Computed values

Crystal, Space group, Case, Theory, Remark, Result
gas-phase formation of Sn(CH₃CH₂O)(CH₃)₃ and CH₄ from Sn(CH₃)₄ and CH₃CH₂OH by protonolysis, -, -, CCSD(T)//ωB97X-D3(BJ), -, reaction enthalpy at 298 K -56.2 kJ/mol
vapor-phase conversion of IrCl(CO)₂ into IrH(CH₃O)Cl(CO)₂ via CH₃OH oxidative addition, -, -, PBE0-D3(BJ)//ωB97X-D3(BJ), the same calculation in ωB97M-V missed its lab check on transition metals' reaction enthalpies, reaction enthalpy at 298 K -31.6 kJ/mol
one Br atom on free-standing graphene with a divacancy rebuilt as three pentagons and three heptagons, -, where it lands, r2SCAN+rVV10, within the noise, harmonic wavenumber of the guest with the sheet held still (2nd highest mode) 89 cm-1; harmonic wavenumber of the guest with the sheet held still (3rd highest mode) 70 cm-1
amorphous In-Zn oxide (In:Zn = 2:1), -, "O atom (bonded to 3 In and 1 Zn; 3.88 Å from the defect) at interstitial H (charge -1; as H on metal; nearest metals Zn at 1.6 Å, Zn at 1.7 Å, In at 2.9 Å, In at 3.3 Å and Zn at 3.6 Å)", DFT (r2SCAN), such values missed their lab check; a learned potential made the glass; usually not the lowest form at this charge; includes a lasting rearrangement of the glass, quadrupole coupling C_Q of ¹⁷O 1.81 MHz; field-gradient asymmetry η 0.64
β-Si3N4(0001) with 6.0 NH2 and 6.0 NH per nm², -, "loss peak (mostly the N-H stretch of weakly hydrogen-bonded NH bonded to two Si) in the infrared difference spectrum (after less before, reacting groups only, field normal to the surface, 20 cm-1 line width) of the step N-HfCl3* + N2H4 → N-HfCl2(NHNH2)* + HCl (earlier: HfCl4 binds at N-H and loses Cl as HCl), 1.5 nm² cell", r2SCAN+rVV10, such values missed their lab check in r2SCAN+rVV10; the product may have lower forms, harmonic wavenumber 3371 cm-1
"elementary step Al(N(CH₃)₂)3Cl(ads) → Al(N(CH₃)₂)3(ads) + Cl(ads) on ZrAl₃(110) (D0₂₃ structure, Al termination)", -, -, harmonic transition-state theory on RPBE//rev-vdW-DF2, -, "log10 of the forward rate constant in s⁻¹ (200 °C) 9.6; log10 of the forward rate constant in s⁻¹ (300 °C) 10.4; log10 of the forward rate constant in s⁻¹ (400 °C) 11.0; log10 of the backward rate constant in s⁻¹ (300 °C, per site at unit coverages) 3.4"
α-cristobalite SiO₂(101) surface with 4.9 single silanol groups per nm², -, "band of the Hf-O stretch of O bonded to Hf and Si (mixed with the Hf-O stretch of OH bonded to Hf; one mode per cell) at the reacting site after the step Hf-O-H* + SiH(NMe2)3 → Hf-O-SiH(NMe2)2* + HNMe2 (earlier: HfCl4 binds at O-H and loses Cl as HCl, then H2O replaces the grafted group's Cl with OH, releasing HCl (three times)), 1.6 nm² cell", r2SCAN+rVV10, "the product may have lower forms; less sure, as it couples to atoms that were held", share of the named motion in the band 62 %
Ta₂N, P-3m1, "copper atoms randomly occupying tantalum lattice sites, 12.1 per 100 lattice sites, or 18% of the Ta sites, atoms at rest, averaged over directions", r2SCAN + Kubo-Greenwood on PBEsol geometries, -, residual resistivity 200 μΩ cm; residual resistivity per defect concentration 16 μΩ cm per % of sites
BN, F-43m, "C on B's site next to C on N's site, in its lowest form at each charge", hybrid DFT (HSE06), not checked against measurements, transition level above valence band (+1/0) 0.07 eV; pressure coefficient of the transition level's height above the valence band (+1/0) -3 meV/GPa; pressure coefficient of the transition level's depth below the conduction band (+1/0) 6 meV/GPa
amorphous In-Ga oxide (In:Ga = 1:5), -, "In atom (bonded to 5 O; to 6 O without the defect; 3.52 Å from the defect) at an O vacancy holding one H (charge -1; as H on metal; the missing O was bonded to 3 Ga; nearest metals Ga at 2.0 Å, Ga at 2.2 Å, Ga at 2.2 Å, Ga at 3.4 Å and In at 3.5 Å)", DFT (r2SCAN), "such values missed their lab check, which had only other elements; a learned potential made the glass; it may ionize in a larger cell; metals trap two of the electrons, and in HSE06 such forms are almost never as stable as charge +1", quadrupole coupling C_Q of ¹¹⁵In 179 MHz; field-gradient asymmetry η 0.76
monoclinic HfO₂, -, "nitrogen replacing oxygen next to barium replacing hafnium, charge +2, spin 1/2, on the O site with 3 Hf at a mean 2.08 Å, about C1 symmetry", hybrid DFT (HSE06), -, net spin on all the Ba atoms 0.00 electrons; net spin on all the Hf atoms 0.03 electrons; net spin on all the N atoms 0.62 electrons; net spin on all the O atoms 0.35 electrons
amorphous Ta2O5 with 4.7 OH per nm², -, "surface O atom (bonded to H and Ta, and to Ta of the adsorbate; level with the adsorbate-free surface's top heavy atom) beside the adsorbed product of the step O-H* + Ta(NMe2)5 → O-Ta(NMe2)4* + HNMe2, coverage 0.79 per nm²", r2SCAN+rVV10, "one small patch, and a learned potential made the glass; the surface is metastable, as it has a lower form; the product may have lower forms", bond length O-H 0.96 Å; bond length O-Ta 2.04 Å; bond length O-Ta (to the adsorbate) 2.32 Å
surface reaction CH₃OH(ads) → CH₃(ads) + OH(ads) on CH₂CHCHCH₂-covered Mo(110) (1.8 CH₂CHCHCH₂ per nm²), -, 1.12 nm² cell, rev-vdW-DF2, not checked against measurements; the layer has a lower arrangement that the search missed, reaction energy (each species adsorbed separately) -1.93 eV
MgO, Fm-3m, "Na on Mg's site next to a vacancy of O, charge -1", DFT (r2SCAN), "such values missed their lab check, which had only other elements; the frozen core may make Mg's shifts 10 to 20% too large", initial-state Mg 2p binding-energy shift from the perfect crystal (mean over 4 atoms 2.4 Å from the defect's centre) -0.37 eV; initial-state Mg 2p binding-energy shift from the perfect crystal (mean over 5 atoms 3.1 Å from the defect's centre) -0.38 eV; initial-state Mg 2p binding-energy shift from the perfect crystal (one atom 3.8 Å from the defect's centre) -0.37 eV; initial-state Mg 2p binding-energy shift from the perfect crystal (mean over 3 atoms 4.4 Å from the defect's centre) -0.52 eV
"elementary step SiI₃OCH₃* → SiI₂OCH₃* + I* on the Si-terminated ZrSi₂(021) surface, axes c < a < b", -, -, rev-vdW-DF2, this method missed its lab check, activation barrier from the adsorbed reactant 0.01 eV; energy of the transition state relative to the gas-phase reactant -0.86 eV
perovskite BaZrO₃ with 1 substitutional Zr_Ba and 1 V_Ba in 8 formula units, -, "lowest arrangement found, stress-free, space group Pmm2, pseudocubic axes a ≤ b ≤ c", DFT (LDA), not checked against measurements; includes local shifts around the defects, mean polar displacement of Zr along a 0.000 Å; mean polar displacement of Zr along b 0.000 Å; mean polar displacement of Zr along c 0.176 Å